crystal, symmetry, theory, longitudinal sound velocity vl (polycrystalline) [km s⁻¹], aggregate shear-wave velocity VS [km s⁻¹], θD from elastic constants [K]
InAl2GaBP5, "Cm, #8", PET-OMat-S (machine-learned potential), 6.410, 3.586, 437.5
Al3AsP2, "Cc, #9", GFN1-xTB (tight binding), 6.437, 3.544, 423.5